initially bare amorphous InGaZnO4, then modified (O replaced by 2 F: 7.7 per nm²), recoil ejection of ZnF from the surface, kick along the outward normal to the group ZnF as a whole with ligands that it shared with its neighbours, which has 1 Zn-O, 3 Zn-F and 1 F-Ga bonds to the surface and whose Zn lies 1.01 Å below the highest atom, 1.16 nm² cell at 0 K, one trajectory after a recoil of 7.113 eV by r2SCAN molecular dynamics (remark: may be off, as the trajectory didn't conserve energy well; a learned potential made the glass) => potential energy gain after 147.83 fs 4.08 eV, potential energy gain after 188.89 fs 5.12 eV, potential energy gain after 227.89 fs 5.09 eV
fluorinated m-HfO2(001), 7.6 F nm⁻² in bridging sites, recoil ejection of O from the surface, O recoil of 13.11 eV, one trajectory, polar 25° from the outward normal, azimuth random among open directions, O 0.21 Å below the topmost atom with 2 bonds to surface Hf atoms, 1.06 nm² cell, 0 K by r2SCAN molecular dynamics => potential energy gain after 5.13 fs 1.99 eV, potential energy gain after 10.07 fs 4.72 eV, potential energy gain after 16.87 fs 6.91 eV, potential energy gain after 25.85 fs 8.15 eV, potential energy gain after 37.25 fs 9.12 eV, potential energy gain after 51.47 fs 9.75 eV